Computed values

Ba₂TiTaO₆ (space group No. 123) was studied in MACE-MPA-0 (machine-learned potential), where its polycrystalline shear modulus in the Voigt-Reuss-Hill approximation equals 86.65 GPa, its polycrystalline Young's modulus (Hill) equals 216.9 GPa, its elastic stiffness c11 equals 292.2 GPa, its elastic stiffness c12 equals 99.24 GPa, its elastic stiffness c13 equals 87.54 GPa and its elastic stiffness c33 equals 199.8 GPa.
Sn₂FeTaO₆ (space group No. 225) was studied in DFT (PBE) (remark: not the ground state), where its max. atomic spin moment ms equals 3.901 Bohr magnetons.
LiO₄I (space group No. 88) was studied in SevenNet-0 (machine-learned potential), where its elastic stiffness c44 equals 8.04 GPa, its Poisson's ratio νH in the Hill approximation equals 0.273, its polycrystalline P-wave velocity equals 3.093 km/s, its polycrystalline transverse sound velocity equals 1.728 km/s and its Debye temperature (elastic) equals 229.3 K.
Within DFT (PBEsol), Sr₃Zr₃In₂N₂ (space group No. 115) is found to have a DOS within ~0.2 eV of EF of 0.572 states/eV per atom.
Within revPBE, a sheet of Sb2Te2Se is found to have a VBM depth below vacuum of 4.8 eV.
Within DFT (PBEsol), ordered GaP₀.₆₂₅As₀.₂₅Sb₀.₁₂₅ (space group No. 160) is found to have a theoretical density of 4.708 g/cc, an average nearest-neighbor distance of 2.381 Å, a length of lattice vector a of 3.942 Å, a cell length c of 77.39 Å and an average distance from the Ga site to its 4 nearest neighbors of 2.417 Å.
ordered In₀.₄Ga₀.₆P (space group No. 5) was studied in DFT (PBE), where its lowest ω_opt(Γ) (< 0 if imaginary) equals 84.64 cm-1.
SnTiC₂ (space group No. 166) was studied in DFT (PBEsol), where its V/N equals 12 Å3/atom.
ordered Ta₀.₂₅Nb₀.₇₅Co₂ (space group No. 160) was studied in PET-OMat-S (machine-learned potential), where its ΔHf equals -0.2 eV atom⁻¹.
PtH₄ (space group No. 109) ((001) in-plane biaxial strain of +1%) was studied in PET-OMAD-S (machine-learned potential), where its V/N equals 8 Å3/atom.
Within DFT (PBE), a sheet of Bi3Sb3Se2STe6 (+4.5% uniaxial strain in its plane, at right angles to a shortest lattice vector) is found to have an average nearest-neighbor distance of 2.936 Å, a z_max − z_min of the atomic positions of 7.290 Å, a shortest S–neighbor distance in the first coordination shell of 2.534 Å, a longest S–X distance (X = first-shell neighbor) of 2.868 Å and a resulting in-plane strain in the transverse direction of -1.214 %.
BiAlO₃ (space group No. 194) was studied in r2SCAN meta-GGA, where its theoretical density equals 7.365 g/cc, its average nearest-neighbor distance equals 1.963 Å, its length of lattice vector a equals 3.500 Å, its cell length c equals 12.07 Å and its average distance from the Bi site to its 6 nearest neighbors equals 2.352 Å. As measured, BiAlO3 (perovskite, R3c) has a density of 8.201 g/cm³ (from unit-cell volume).
Within SevenNet-l3i5 (machine-learned potential), ZnGe₂O₅ (space group No. 63) is found to have a polycrystalline shear modulus in the Voigt-Reuss-Hill approximation of 60.69 GPa, a polycrystalline Young's modulus (Hill) of 162.3 GPa, a Poisson's ratio νH in the Hill approximation of 0.337, a polycrystalline P-wave velocity of 6.770 km/s, a polycrystalline transverse sound velocity of 3.356 km/s and a Debye temperature (elastic) of 501.3 K.
t-Se was studied in CHGNet 0.3.0 (machine-learned potential), where its ΔE relative to P3221 equals 0.00 meV/atom.
Within SevenNet-l3i5 (machine-learned potential), LuYZrTa (space group No. 25) ((001) in-plane biaxial strain of -1.5%) is found to have a V/N of 24 Å3/atom.
Within CHGNet 0.3.0 (machine-learned potential), La₂FeAlO₆ (space group No. 123) (at a pressure of 10 GPa) is found to have a V/N of 11 Å3/atom.